Computed values

Q: What does DFT (r2SCAN) give for an O atom (of a hydroxyl; neighbours Zn at 1.99 Å (which has 4 O), Zn at 2.03 Å (4 O), Zn at 2.09 Å (4 O); H at 0.967 Å; 0.97 Å from the defect) at interstitial H (charge +1; as a hydroxyl; nearest metals Zn at 2.5 Å, Zn at 2.5 Å, Zn at 2.5 Å, Ga at 3.2 Å and Ga at 3.2 Å) in amorphous phase of In-Ga-Zn-O with 1:2:1 cation stoichiometry (remark: such values missed their lab check; a learned potential made the glass)?
A: The ¹⁷O quadrupolar coupling constant C_Q is -6.37 MHz and the quadrupole asymmetry parameter η is 0.16.

Q: What does HSE06 ΔSCF on r2SCAN geometries give for the nearest metal to an H on metal at an O vacancy holding one H (charge +1) in amorphous InGaZnO4 of low density (5.24 g/cm³) (remark: not checked against measurements; a learned potential made the glass; some sites aren't minima in HSE06; some sites include a lasting rearrangement of the glass)?
A: The Ga 2p ΔBE spread (1σ over the 13 selected sites that are Ga) is 0.25 eV and the Zn 2p ΔBE spread (1σ over the 7 selected sites that are Zn) is 0.30 eV.

Q: What does r2SCAN+rVV10 give for the reaction N-H* + CoCp2 → N-Co(C5H5)* + CpH (first ligand exchange) on β-Si3N4(0001) with 6.0 NH2 and 6.0 NH per nm² (1.50 nm² cell)?
A: The difference in zero-point energy between the transition state and the adsorbed state is -0.13 eV, the ZPE correction to the transition state energy, referenced to the separated reactants is -0.12 eV and the ΔE_ZPE of adsorption, prior to reaction is 0.01 eV.

Q: What does DFT (r2SCAN) give for an In atom (with a share of the trapped electrons; neighbours O at 2.17, 2.20, 2.26 and 2.28 Å; nearest metal In at 3.18 Å; 5.02 Å from the defect) at interstitial H (charge -1; as a hydroxyl; nearest metals Zn at 2.5 Å, In at 2.7 Å, In at 2.7 Å, In at 2.9 Å and Ga at 3.1 Å) in amorphous phase of In-Ga-Zn-O with 4:2:3 cation stoichiometry (remark: a learned potential made the glass; it may ionize in a larger cell; metals trap two of the electrons, and in HSE06 such forms are almost never as stable as charge +1)?
A: The defect-induced increase in the s-electron population of the atom's sphere is 0.12.